DFT results

Formula; Case; Method; Remark; Defect level (+5/-1) above E_V of a-InGaZnO4 [eV]
N replacing O near the interface of an amorphous SiO2 layer on amorphous InGaZnO4; a-InGaZnO4 side, 3.0 Å from interface 1, local coordination 1 Ga + 1 In + 2 Zn; HISS; "one site in one model; the glass itself may hold the carrier; includes a wider rearrangement of the stack; not converged with the cell's size; an unsure charge correction; the same calculation in HSE06 missed its lab check"; 2.82